Relaxed structures from a DFT study of interstitial O near the interface of amorphous HfO2 on amorphous Al2O3

They can include metastable forms and reference structures, such as a clean host or a free molecule. Learned potentials proposed many of the starting structures, and made any amorphous part.

A periodic cell (Al52Hf40O159, charge -1, net moment 1 μB), relaxed in r2SCAN:
251
Lattice="11 0 0 0 11 0 0 0 23.3476" pbc="T T T"
Al 7.69 5.705 0.024
Al 3.246 7.288 0.031
O 0.738 4.64 0.149
Hf 10.938 6.651 0.192
Hf 4.709 2.282 0.44
O 2.573 0.418 0.547
Hf 1.321 9.792 0.451
O 9.773 3.021 0.567
O 3.665 5.593 0.569
O 6.996 7.255 0.608
Hf 8.244 1.803 0.793
Hf 4.532 10.047 1.017
O 1.654 7.779 1.149
Hf 7.987 8.94 1.101
O 9.865 8.121 1.21
O 4.374 7.895 1.379
O 8.55 10.959 1.535
O 7.391 5.011 1.643
O 1.129 2.115 1.776
O 5.021 3.794 1.921
Hf 5.314 5.891 1.86
O 6.272 9.818 1.925
O 10.109 5.651 2.017
O 4.528 1.165 2.073
Hf 0.059 3.867 2.179
O 0.695 10.036 2.386
O 3.26 9.987 2.567
O 7.154 1.831 2.661
Hf 2.412 0.883 2.809
O 1.615 4.547 3.094
Hf 2.849 8.031 3.074
Hf 10.607 8.46 3.126
O 8.426 9.08 3.219
Hf 8.425 5.314 3.338
O 3.879 6.329 3.35
Hf 7.389 10.938 3.405
O 6.572 6.52 3.522
Hf 5.355 2.7 3.641
O 9.554 3.538 3.572
O 1.117 7.302 3.716
O 3.538 1.915 4.172
O 9.41 7.009 4.192
O 7.079 4 4.354
O 8.989 0.591 4.515
O 1.32 0.912 4.497
O 4.536 4.278 4.609
Hf 2.635 5.174 4.639
Hf 7.467 7.967 4.759
O 6.389 9.796 4.817
O 3.245 8.618 4.922
Hf 8.408 2.543 5.04
O 10.744 9.201 5.016
O 6.463 1.583 5.153
Hf 10.795 0.141 5.489
O 1.917 3.533 5.589
Hf 5.729 5.586 5.653
O 7.756 6.063 5.756
O 5.764 7.61 5.909
Hf 4.652 9.307 6.046
O 4.187 0.291 6.09
Hf 2.646 1.66 6.137
O 10.065 5.104 6.111
O 1.344 6.081 6.053
Hf 10.547 7.211 6.055
O 10.31 2.125 6.192
O 8.585 8.598 6.268
O 3.823 5.889 6.495
O 1.429 0.043 6.858
O 8.109 3.199 6.904
O 4.349 2.847 7.002
Hf 0.63 4.153 7.011
Hf 5.668 1.271 7.171
O 0.933 8.232 7.317
O 9.904 10.654 7.41
O 7.735 0.849 7.495
O 6.287 5.031 7.535
Hf 8.437 5.133 7.479
Hf 7.919 9.86 7.579
Hf 2.555 6.968 7.683
O 5.876 10.158 7.718
O 1.598 2.456 7.849
O 9.634 6.921 7.856
O 3.696 8.717 7.853
Hf 9.429 1.817 8.074
O 10.068 3.83 8.42
O 1.488 5.353 8.417
Hf 0.643 9.952 8.366
Hf 4.88 4.056 8.619
O 3.847 0.823 8.674
O 6.001 2.374 8.921
O 4.104 5.92 9.294
O 10.99 0.837 9.376
O 8.391 9.253 9.365
Hf 4.271 9.961 9.424
O 8.372 5.498 9.536
Hf 2.189 1.68 9.627
O 3.186 3.53 9.696
O 2.114 10.357 9.756
Hf 9.438 7.338 9.852
O 10.993 8.688 9.92
O 8.854 2.192 9.985
O 2.233 7.325 9.952
O 5.783 8.468 10.011
Hf 2.17 5.234 10.304
O 5.842 10.96 10.436
O 0.786 3.763 10.545
Hf 9.573 4.059 10.509
O 5.602 4.004 10.775
Hf 5.568 1.91 10.867
Hf 4.515 7.158 10.861
O 10.54 6.043 10.991
Hf 7.237 9.604 11.058
O 3.635 8.981 11.242
Hf 10.172 0.851 11.291
O 3.692 1.5 11.261
Hf 1.516 8.904 11.361
O 8.374 7.87 11.485
O 1.26 1.438 11.603
O 8.228 0.279 11.753
O 8.225 4.424 12.023
Al 6.498 4.769 12.035
O 3.213 5.944 12.01
O 6.128 6.511 12.011
O 10.148 2.707 12.114
O 10.951 10.111 12.096
Al 0.857 3.171 12.224
Al 2.716 1.199 12.739
O 6.431 2.062 12.691
Al 10.742 6.268 12.756
O 1.108 7.448 12.826
Al 7.48 7.327 12.964
O 6.834 9.093 12.994
O 0.646 4.774 13.077
O 2.103 10.431 13.196
Al 8.088 1.317 13.316
O 2.228 2.902 13.359
O 9.061 6.312 13.533
Al 2.738 6.593 13.628
O 4.208 0.633 13.675
O 9.794 0.718 13.673
O 6.56 4.597 13.823
Al 8.348 4.526 13.942
Al 0.309 10.65 13.863
O 3.526 8.184 13.991
Al 5.597 1.532 14.2
O 8.595 2.792 14.281
Al 3.545 9.997 14.261
O 6.999 0.462 14.518
O 4.359 5.871 14.492
Al 1.51 4.058 14.672
O 6.743 7.294 14.724
Al 6.821 9.701 14.666
O 0.847 1.171 14.874
Al 10.19 2.091 14.898
Al 4.886 7.534 15.024
Al 5.379 4.613 15.113
O 1.934 5.807 15.057
O 10.799 9.609 15.199
O 10.804 3.781 15.289
O 5.165 9.487 15.289
O 5.204 2.818 15.357
O 8.209 9.163 15.622
O 8.386 5.178 15.766
O 3.005 10.732 15.785
Al 8.182 7.28 15.886
Al 2.166 1.293 16.047
O 2.372 3.153 15.988
O 9.96 7.047 16.161
O 9.627 1.192 16.318
Al 10.194 5.133 16.393
Al 9.313 10.395 16.358
Al 0.032 8.423 16.49
O 4.316 7.386 16.691
Al 2.208 6.2 16.802
O 5.848 4.863 16.862
Al 4.338 10.263 16.991
Al 5.475 2.391 17.128
O 1.6 7.875 17.134
O 5.228 0.73 17.198
Al 7.633 4.569 17.3
O 0.678 5.421 17.297
O 7.221 2.782 17.351
O 7.328 7.168 17.474
Al 8.517 1.626 17.591
O 10.361 9.69 17.628
O 8.018 10.944 17.624
O 2.462 1.512 17.755
Al 2.53 3.352 17.782
Al 5.605 7.636 17.83
O 9.524 4.239 17.852
O 3.179 5.155 17.864
O 5.565 9.359 18.068
O 2.965 10.041 18.214
O 4.398 3.154 18.392
Al 4.897 4.965 18.438
Al 2.11 8.623 18.666
Al 6.959 10.182 18.764
O 1.133 3.502 18.93
Al 0.1 4.996 18.974
O 7.583 5.056 19.031
O 9.744 6.68 19.136
O 9.15 2.003 19.165
O 5.304 6.572 19.173
Al 8.001 6.888 19.218
Al 2.724 0.493 19.265
Al 10.719 10.333 19.266
O 7.779 8.799 19.527
O 0.903 0.575 19.617
Al 8.79 3.788 19.585
O 0.634 8.875 19.626
O 1.147 6.211 19.84
O 3.067 7.952 19.946
O 6.771 0.411 20.107
Al 1.02 2.286 20.202
Al 10.892 7.396 20.205
O 2.772 2.015 20.276
O 5.344 4.432 20.267
O 9.517 10.745 20.45
Al 3.964 3.25 20.453
O 10.209 4.286 20.518
O 3.836 10.671 20.535
Al 8.35 1.211 20.602
Al 2.651 6.371 20.771
O 7.849 2.995 20.893
Al 5.69 6.095 20.996
O 7.281 6.92 20.971
Al 4.022 8.908 21.143
O 2.976 4.614 21.154
Al 7.336 8.669 21.244
Al 5.353 0.287 21.263
O 5.067 2.251 21.459
O 5.73 9.356 21.455
Al 6.402 3.474 21.67
O 4.317 7.021 21.733
O 10.237 7.377 21.812
O 0.546 2.571 21.888
Al 9.793 10.528 22.223
O 0.103 9.208 22.314
O 8.613 0.958 22.352
Al 10.351 3.91 22.358
O 6.31 5.083 22.436
O 1.866 6.552 22.382
O 8.348 9.369 22.509
O 9.316 5.367 22.828
O 3.209 9.094 22.81
Al 2.483 4.677 22.922
O 5.274 0.375 23.047
O 0.134 0.368 23.168
O 2.872 2.945 23.249
Al 1.359 1.742 23.341
O 6.661 2.711 23.331

A periodic cell (Al52Hf40O159, charge -1, net moment 1 μB), relaxed in r2SCAN:
251
Lattice="11 0 0 0 11 0 0 0 23.3476" pbc="T T T"
Al 7.698 5.703 0.021
Al 3.253 7.287 0.029
O 0.747 4.639 0.146
Hf 10.946 6.651 0.187
Hf 4.719 2.28 0.436
Hf 1.331 9.79 0.447
O 2.583 0.416 0.544
O 9.783 3.018 0.563
O 3.673 5.592 0.566
O 7.001 7.252 0.605
Hf 8.254 1.8 0.79
Hf 4.541 10.046 1.014
O 1.663 7.777 1.147
Hf 7.994 8.937 1.099
O 9.87 8.115 1.209
O 4.382 7.894 1.377
O 8.559 10.955 1.532
O 7.4 5.009 1.639
O 1.138 2.112 1.772
O 5.031 3.792 1.917
Hf 5.323 5.89 1.856
O 6.279 9.816 1.925
O 10.118 5.648 2.014
O 4.538 1.163 2.07
Hf 0.069 3.865 2.176
O 0.703 10.033 2.381
O 3.268 9.986 2.566
O 7.164 1.829 2.658
Hf 2.422 0.881 2.806
O 1.624 4.544 3.09
Hf 2.858 8.029 3.071
Hf 10.617 8.457 3.122
O 8.434 9.078 3.216
Hf 8.434 5.311 3.334
O 3.888 6.327 3.347
Hf 7.398 10.936 3.403
O 6.582 6.518 3.519
Hf 5.365 2.697 3.637
O 9.564 3.536 3.568
O 1.127 7.299 3.713
O 3.549 1.913 4.169
O 9.419 7.006 4.189
O 7.088 3.998 4.351
O 8.999 0.589 4.511
O 1.33 0.909 4.493
O 4.545 4.276 4.605
Hf 2.645 5.172 4.635
Hf 7.477 7.964 4.756
O 6.401 9.794 4.817
O 3.255 8.614 4.92
Hf 8.417 2.541 5.036
O 10.753 9.199 5.012
O 6.473 1.58 5.149
Hf 10.805 0.139 5.485
O 1.928 3.531 5.586
Hf 5.739 5.583 5.649
O 7.765 6.061 5.753
O 5.774 7.607 5.907
O 1.353 6.077 6.05
Hf 4.662 9.305 6.043
O 4.197 0.288 6.087
Hf 2.656 1.658 6.134
O 10.075 5.101 6.107
Hf 10.557 7.208 6.051
O 10.32 2.123 6.189
O 8.597 8.594 6.266
O 3.833 5.887 6.491
O 1.439 0.041 6.855
O 8.118 3.196 6.901
O 4.359 2.844 6.998
Hf 0.64 4.15 7.007
Hf 5.679 1.268 7.167
O 0.943 8.23 7.313
O 9.914 10.652 7.406
O 7.745 0.847 7.49
O 6.297 5.027 7.532
Hf 8.447 5.13 7.476
Hf 7.929 9.857 7.575
Hf 2.565 6.965 7.678
O 5.885 10.156 7.716
O 1.608 2.454 7.845
O 9.646 6.917 7.853
O 3.706 8.714 7.85
Hf 9.439 1.814 8.07
O 10.078 3.827 8.416
O 1.498 5.35 8.413
Hf 0.653 9.949 8.362
Hf 4.89 4.053 8.615
O 3.857 0.82 8.671
O 6.011 2.37 8.918
O 4.114 5.917 9.291
O 0 0.835 9.372
O 8.4 9.25 9.36
Hf 4.281 9.959 9.42
O 8.381 5.495 9.532
Hf 2.199 1.677 9.623
O 3.196 3.527 9.692
Hf 9.447 7.336 9.849
O 2.123 10.354 9.752
O 2.242 7.322 9.948
O 0.002 8.686 9.916
O 8.864 2.189 9.981
O 5.792 8.466 10.008
Hf 2.18 5.231 10.3
O 5.851 10.957 10.433
O 0.796 3.761 10.542
Hf 9.583 4.057 10.506
O 5.612 4.001 10.772
Hf 5.577 1.907 10.864
Hf 4.525 7.155 10.858
O 10.549 6.041 10.987
Hf 7.247 9.602 11.054
O 3.645 8.978 11.238
Hf 10.182 0.848 11.287
O 3.701 1.498 11.258
Hf 1.526 8.901 11.358
O 8.384 7.867 11.481
O 1.27 1.436 11.6
O 8.238 0.276 11.75
O 8.235 4.421 12.02
Al 6.508 4.766 12.032
O 3.223 5.941 12.007
O 6.138 6.508 12.007
O 10.158 2.704 12.11
O 10.961 10.109 12.092
Al 0.867 3.168 12.22
Al 2.726 1.196 12.736
O 6.44 2.059 12.687
Al 10.752 6.265 12.753
O 1.118 7.445 12.823
Al 7.49 7.324 12.96
O 6.844 9.091 12.99
O 0.656 4.771 13.074
O 2.113 10.428 13.193
Al 8.097 1.314 13.313
O 2.237 2.899 13.356
O 9.07 6.31 13.529
Al 2.747 6.59 13.624
O 4.217 0.63 13.672
O 9.804 0.716 13.669
O 6.57 4.594 13.82
Al 8.358 4.523 13.939
Al 0.318 10.647 13.86
O 3.536 8.181 13.988
Al 5.606 1.529 14.197
O 8.604 2.788 14.278
Al 3.554 9.994 14.258
O 7.008 0.459 14.514
O 4.368 5.869 14.489
Al 1.519 4.056 14.669
O 6.753 7.291 14.721
Al 6.83 9.697 14.663
O 0.856 1.169 14.87
Al 10.2 2.088 14.895
Al 4.895 7.531 15.02
Al 5.389 4.61 15.11
O 1.944 5.805 15.054
O 10.809 9.606 15.196
O 10.813 3.779 15.286
O 5.174 9.484 15.286
O 5.214 2.815 15.354
O 8.219 9.16 15.619
O 8.395 5.175 15.763
O 3.014 10.729 15.781
Al 8.191 7.278 15.883
Al 2.175 1.29 16.044
O 2.381 3.15 15.985
O 9.97 7.044 16.157
O 9.636 1.189 16.314
Al 10.203 5.13 16.39
Al 9.322 10.392 16.355
Al 0.041 8.42 16.487
O 4.325 7.383 16.687
Al 2.218 6.197 16.799
O 5.858 4.86 16.858
Al 4.347 10.26 16.988
Al 5.484 2.389 17.125
O 1.61 7.872 17.132
O 5.238 0.727 17.194
O 7.231 2.779 17.348
Al 7.642 4.566 17.297
O 0.688 5.418 17.294
O 7.337 7.165 17.471
Al 8.526 1.622 17.588
O 10.371 9.687 17.625
O 8.027 10.941 17.622
O 2.471 1.509 17.752
Al 2.541 3.349 17.779
O 9.533 4.235 17.849
Al 5.614 7.633 17.827
O 3.189 5.152 17.86
O 5.574 9.356 18.064
O 2.975 10.038 18.211
O 4.407 3.152 18.388
Al 4.906 4.962 18.435
Al 2.119 8.621 18.663
Al 6.969 10.178 18.761
O 1.143 3.499 18.926
Al 0.109 4.994 18.971
O 7.592 5.053 19.028
O 9.753 6.677 19.132
O 9.16 1.999 19.162
O 5.313 6.569 19.169
Al 8.01 6.884 19.215
Al 2.733 0.491 19.262
Al 10.728 10.331 19.263
O 7.788 8.796 19.524
O 0.912 0.573 19.614
Al 8.799 3.784 19.581
O 0.644 8.873 19.624
O 1.156 6.208 19.837
O 3.076 7.949 19.943
O 6.78 0.408 20.104
Al 1.029 2.284 20.199
Al 10.901 7.393 20.201
O 2.781 2.012 20.273
O 5.353 4.429 20.264
O 9.527 10.741 20.448
Al 3.972 3.248 20.451
O 10.219 4.283 20.515
O 3.845 10.668 20.532
Al 8.36 1.208 20.599
Al 2.66 6.369 20.768
O 7.858 2.991 20.889
Al 5.698 6.092 20.993
O 7.29 6.916 20.969
Al 4.031 8.905 21.14
O 2.984 4.612 21.151
Al 7.345 8.665 21.241
Al 5.363 0.283 21.26
O 5.076 2.249 21.456
O 5.739 9.353 21.451
Al 6.412 3.471 21.667
O 4.325 7.018 21.73
O 10.242 7.372 21.807
O 0.557 2.569 21.885
Al 9.803 10.524 22.221
O 8.622 0.954 22.349
O 0.109 9.2 22.317
Al 10.361 3.907 22.355
O 6.318 5.08 22.433
O 1.874 6.553 22.378
O 8.355 9.365 22.507
O 9.324 5.365 22.825
O 3.218 9.092 22.806
Al 2.493 4.675 22.92
O 5.284 0.373 23.044
O 0.145 0.365 23.162
O 2.882 2.943 23.246
Al 1.369 1.74 23.338
O 6.671 2.708 23.328

A periodic cell (Al52Hf40O159), relaxed in r2SCAN:
251
Lattice="11 0 0 0 11 0 0 0 23.3476" pbc="T T T"
Al 3.288 7.169 0.032
O 0.709 4.484 0.168
Hf 0.035 6.555 0.279
Hf 1.155 9.542 0.317
Hf 4.669 2.304 0.442
O 2.352 0.206 0.485
O 3.736 5.463 0.552
O 7.014 7.25 0.581
Hf 8.039 1.682 0.75
Hf 4.489 10.004 0.983
Hf 8.011 8.894 1.093
O 1.698 7.637 1.175
O 9.971 8.169 1.166
O 9.353 3.108 1.385
O 4.384 7.829 1.352
O 8.552 10.895 1.464
O 7.441 5.052 1.608
O 0.978 2.011 1.669
O 6.265 9.799 1.836
Hf 5.357 5.833 1.868
O 4.325 1.131 1.979
O 5.045 3.755 1.97
O 10.252 5.664 2.064
Hf 0.173 3.839 2.326
O 0.768 9.927 2.3
O 6.931 1.663 2.555
O 3.334 9.931 2.618
Hf 2.301 0.743 2.733
O 1.8 4.471 3.077
Hf 2.891 7.98 3.082
Hf 10.638 8.364 3.14
O 8.412 9.015 3.183
Hf 8.442 5.27 3.348
O 3.94 6.293 3.38
Hf 7.373 10.873 3.402
O 6.591 6.466 3.531
Hf 5.284 2.613 3.661
O 1.158 7.24 3.725
O 9.675 3.618 3.765
O 3.469 1.822 4.131
O 9.421 6.97 4.202
O 7.12 3.93 4.286
O 1.234 0.89 4.435
O 8.97 0.592 4.468
O 4.555 4.212 4.658
Hf 2.686 5.162 4.696
Hf 7.469 7.924 4.758
O 6.352 9.744 4.756
O 3.238 8.534 4.954
O 10.754 9.179 4.978
Hf 8.418 2.532 5.088
O 6.458 1.559 5.151
Hf 10.761 0.118 5.489
O 1.902 3.514 5.583
Hf 5.744 5.559 5.662
O 7.767 6.015 5.747
O 5.777 7.582 5.919
Hf 4.645 9.279 6.042
O 4.177 0.261 6.083
Hf 2.628 1.623 6.101
O 1.365 6.071 6.068
Hf 10.553 7.197 6.095
O 10.297 2.088 6.217
O 10.088 5.127 6.186
O 8.582 8.611 6.238
O 3.842 5.846 6.521
O 1.416 0.02 6.821
O 8.105 3.193 6.928
O 4.331 2.813 6.997
Hf 0.644 4.131 7.038
Hf 5.654 1.244 7.18
O 0.93 8.219 7.328
O 9.903 10.626 7.42
O 7.735 0.828 7.492
O 6.296 5.019 7.545
Hf 8.443 5.126 7.513
Hf 7.924 9.838 7.595
Hf 2.562 6.959 7.696
O 5.882 10.129 7.698
O 1.604 2.425 7.843
O 9.589 6.958 7.87
O 3.7 8.702 7.854
Hf 9.426 1.795 8.103
O 10.068 3.807 8.438
O 1.487 5.342 8.425
Hf 0.648 9.946 8.37
Hf 4.869 4.043 8.606
O 3.863 0.798 8.667
O 5.999 2.368 8.911
O 4.107 5.91 9.296
O 10.987 0.824 9.377
O 8.399 9.258 9.386
Hf 4.282 9.942 9.427
Hf 2.209 1.665 9.622
O 8.382 5.493 9.556
O 3.183 3.522 9.691
O 2.123 10.352 9.752
O 2.229 7.318 9.939
Hf 9.438 7.343 9.875
O 10.998 8.689 9.92
O 8.848 2.184 10.007
O 5.793 8.458 10.009
Hf 2.176 5.231 10.311
O 5.856 10.954 10.419
Hf 9.582 4.055 10.529
O 0.784 3.774 10.556
O 5.612 3.996 10.772
Hf 5.592 1.906 10.862
Hf 4.533 7.144 10.862
O 10.54 6.045 11.006
Hf 7.24 9.605 11.069
O 3.713 1.498 11.247
O 3.643 8.966 11.236
Hf 10.178 0.844 11.3
Hf 1.524 8.897 11.36
O 8.376 7.872 11.501
O 1.275 1.44 11.594
O 8.235 0.272 11.767
O 8.238 4.427 12.042
Al 6.506 4.753 12.043
O 3.212 5.946 12.005
O 6.136 6.496 12.015
O 10.161 2.699 12.127
O 10.963 10.108 12.097
Al 0.869 3.169 12.227
Al 2.733 1.204 12.725
O 6.454 2.07 12.688
Al 10.742 6.271 12.768
O 1.111 7.447 12.828
Al 7.476 7.322 12.97
O 6.815 9.085 12.995
O 0.646 4.773 13.091
O 2.117 10.435 13.187
Al 8.103 1.319 13.324
O 2.247 2.91 13.352
O 4.231 0.63 13.648
O 9.063 6.326 13.553
Al 2.73 6.596 13.619
O 9.805 0.715 13.677
O 6.566 4.582 13.835
Al 0.324 10.653 13.858
Al 8.355 4.528 13.959
O 3.528 8.181 13.98
Al 5.609 1.536 14.184
Al 3.56 9.998 14.24
O 8.614 2.794 14.293
O 7.003 0.464 14.522
O 4.355 5.853 14.467
Al 1.52 4.079 14.667
O 6.735 7.281 14.728
Al 6.816 9.701 14.661
O 0.862 1.188 14.854
Al 10.211 2.101 14.895
Al 4.88 7.516 15.002
Al 5.371 4.601 15.109
O 1.937 5.829 15.065
O 10.817 9.614 15.196
O 10.827 3.792 15.324
O 5.159 9.479 15.281
O 5.208 2.797 15.37
O 8.217 9.155 15.594
O 8.408 5.188 15.769
O 3.032 10.77 15.758
Al 8.195 7.277 15.867
Al 2.182 1.321 16.017
O 2.397 3.179 15.971
O 9.97 7.056 16.187
O 9.651 1.187 16.307
Al 9.319 10.388 16.329
Al 10.236 5.167 16.408
Al 0.049 8.428 16.487
O 4.281 7.324 16.666
Al 2.279 6.248 16.799
O 5.841 4.885 16.855
Al 4.328 10.275 16.964
Al 5.497 2.378 17.134
O 1.615 7.906 17.144
O 5.278 0.706 17.266
O 7.238 2.829 17.335
Al 7.624 4.642 17.3
O 0.715 5.496 17.332
Al 8.503 1.629 17.535
O 7.346 7.156 17.464
O 10.338 9.667 17.615
O 8.001 10.951 17.576
O 2.479 1.526 17.724
Al 2.541 3.368 17.76
Al 5.598 7.602 17.791
O 9.568 4.359 17.899
O 3.184 5.158 17.888
O 5.513 9.319 17.992
O 2.964 10.042 18.187
O 4.409 3.15 18.383
Al 4.9 4.965 18.434
Al 2.109 8.638 18.68
Al 6.855 10.229 18.665
O 1.157 3.53 18.916
Al 0.149 5.041 18.995
O 7.599 5.109 19.039
O 9.124 2.029 19.108
Al 2.705 0.479 19.224
O 5.304 6.573 19.161
Al 7.992 6.959 19.248
Al 10.689 10.352 19.214
O 0.868 0.598 19.525
Al 8.793 3.816 19.547
O 9.713 6.892 19.485
O 7.622 8.846 19.497
O 0.673 8.969 19.67
O 3.049 7.909 19.948
O 6.654 0.427 20.019
O 1.102 6.239 19.965
Al 1.03 2.268 20.134
O 2.773 1.978 20.235
O 5.343 4.427 20.248
Al 3.974 3.21 20.381
O 9.434 10.756 20.355
Al 8.222 1.243 20.486
O 10.231 4.283 20.478
Al 10.986 7.546 20.456
O 3.775 10.634 20.536
O 7.823 3.011 20.831
Al 2.675 6.304 20.785
Al 5.702 6.081 20.972
O 7.252 6.954 20.981
O 2.978 4.53 21.128
Al 3.97 8.886 21.146
Al 5.285 0.305 21.249
Al 7.228 8.688 21.207
O 5.06 2.235 21.408
O 5.657 9.375 21.542
Al 6.38 3.477 21.629
O 4.309 6.965 21.723
O 0.54 2.467 21.822
Al 9.479 10.57 22.102
O 8.27 0.842 22.238
Al 10.436 3.952 22.224
O 0.045 8.081 22.172
O 6.376 5.086 22.387
O 1.919 6.339 22.442
O 8.386 9.213 22.437
O 9.425 5.5 22.759
O 3.106 8.975 22.785
Al 2.493 4.576 22.912
O 10.999 10.966 22.859
O 5.18 0.402 23.042
O 2.815 2.824 23.226
Al 1.315 1.619 23.264
O 9.636 2.738 23.329
O 6.583 2.757 23.297
Al 7.737 5.729 23.321
